Simulation summary

Within r2SCAN+rVV10, the reaction N-Zr(NEtMe)3* + N2H4 → N-Zr(NEtMe)2(NHNH2)* + HNEtMe (co-reactant's ligand exchange; following N-H* + Zr(NEtMe)4 → N-Zr(NEtMe)3* + HNEtMe; the grafted Zr is bonded to one NH and one NH2 of the surface) on β-Si3N4(0001) with 6.0 NH2 and 6.0 NH per nm² (1.50 nm² cell) is found to have a length of the new Zr-N bond in the product of 2.10 Å.